Calculated properties

crystal; space group; case; method; off-diagonal fraction κOD/κL at room temperature (phonon Boltzmann transport, MLFF) [%]; τ_4ph⁻¹/τ_tot⁻¹ for heat-carrying phonons at room temperature (machine-learned potential, Boltzmann equation) [%]; phonon mean free path at 50% cumulative lattice thermal conductivity at room temperature (BTE, machine-learning potential) [nm]; lattice thermal conductivity κa at room temperature (Boltzmann transport, ML potential) [W/m-K]; κ_lat along the b axis at room temperature from the phonon Boltzmann equation with a machine-learned potential [W/m-K]; c-axis phonon thermal conductivity κph at room temperature (Boltzmann transport equation, MLFF) [W/m-K]; measured
TlAuS; Pmma; temperature: 300; Boltzmann equation in PET-MAD, on a structure that the potential relaxed and DFT didn't; 15.79; 23.8; 2.8; 0.80; 0.38; 0.48; -
Ba2CaSb2; Pnma; temperature: 300; Boltzmann equation in PET-MAD, on a structure that the potential relaxed and DFT didn't; 33.00; 15.0; 5.4; 0.36; 0.57; 0.46; -
NaYMg2S4; P-3m1; temperature: 300; Boltzmann equation in PET-MAD, on a structure that the potential relaxed and DFT didn't; 2.00; 11.0; 26.2; 9.63; 9.63; 2.70; -
K3In13As10; #160; temperature: 300; Boltzmann equation in PET-MAD, on a structure that the potential relaxed and DFT didn't; 24.28; 15.0; 22.7; 0.76; 0.76; 0.78; -
Zn3P2O8; C2/c; temperature: 300; Boltzmann equation in PET-MAD, on a structure that the potential relaxed and DFT didn't; 17.08; 27.8; 11.9; 2.06; 2.08; 1.53; -
AgAuSb2Te2; #9; temperature: 300; Boltzmann equation in PET-MAD, on a structure that the potential relaxed and DFT didn't; 7.61; 15.5; 20.6; 1.12; 0.54; 1.22; -
half-Heusler VCoGe; -; temperature: 300; Boltzmann equation in PET-MAD, on a structure that the potential relaxed and DFT didn't; 0.34; 3.3; 55.1; 29.02; 29.02; 29.02; -
BaCu2O2; #141; temperature: 300, grain: 50; Boltzmann equation in PET-MAD, on a structure that the potential relaxed and DFT didn't; 12.82; 14.7; 8.6; 2.80; 2.80; 1.84; -
MgZr2Ge2B2O12; #148; temperature: 300; Boltzmann equation in PET-OMAD, on a structure that the potential relaxed and DFT didn't; 5.94; 3.1; 28.6; 9.03; 9.03; 4.10; -
BiRhSe; #198; temperature: 300; Boltzmann equation in PET-MAD, on a structure that the potential relaxed and DFT didn't; 0.90; 3.3; 115.0; 10.12; 10.12; 10.12; -
HfSnO4; #65; temperature: 300; Boltzmann equation in PET-MAD, on a structure that the potential relaxed and DFT didn't; 0.67; 3.6; 68.7; 24.67; 26.57; 44.67; -
CuPd3O4; #58; temperature: 300; Boltzmann equation in PET-MAD, on a structure that the potential relaxed and DFT didn't; 1.00; 8.0; 112.0; 35.38; 32.44; 40.11; -
Cd2InPS2; #44; temperature: 300; Boltzmann equation in PET-MAD, on a structure that the potential relaxed and DFT didn't; 1.00; 25.0; 207.5; 13.90; 12.00; 12.49; -
Ba3Yb2Co2N4; #56; temperature: 300; Boltzmann equation in PET-OMat, on a structure that the potential relaxed and DFT didn't; 13.09; 9.1; 30.5; 1.27; 1.62; 1.77; -
ZnAlAsSe; P3m1; temperature: 300, grain: 20; Boltzmann equation in PET-MAD, on a structure that the potential relaxed and DFT didn't; 0.23; 10.9; 128.5; 18.94; 18.94; 15.64; -
yttrium monoaluminate; #185; temperature: 300, grain: 20; Boltzmann equation in PET-MAD, on a structure that the potential relaxed and DFT didn't; 8.73; 3.9; 27.1; 7.25; 7.25; 11.38; YAlO3 (orthorhombic, Pnma): thermal conductivity = 11 W/(m K)